Computed values

Within RPBE, cubic LiHfCu<sub>4</sub> (F-43m, #216) is found to have a RPBE-calculated carbon adsorption energy ΔE_C* of 2.73 eV.
Within RPBE, FeSi-type RuSi (remark: +2.19 eV and +1.76 eV on other faces) is found to have a RPBE-calculated carbon adsorption energy ΔE_C* of 2.61 eV.